Calculations on a surface Ru atom (bonded to 9 Ru, and to Cl of the adsorbate; level with the adsorbate-free surface's top heavy atom; one of 6 alike) beside reacted GaCl3 (split into ClGa (on Ru) and 2 × Cl (on Ru)) on clean Ru(0001) (θ = 0.99 nm⁻²) with r2SCAN ΔSCF on r2SCAN+rVV10 geometries (remark: its lab check passed, but had no case like this; other products may be lower) yield a core-level Ru 3d5/2 binding energy (from the Fermi level, calibrated to one measured line) of 279.74 eV, a core-level Ru 3d5/2 binding-energy shift (relative to the substrate's own line) of -0.25 eV, an initial-state part of the Ru 3d5/2 shift (relative to the substrate's own line) of -0.20 eV and a final-state (screening) part of the Ru 3d5/2 shift (relative to the substrate's own line) of -0.05 eV.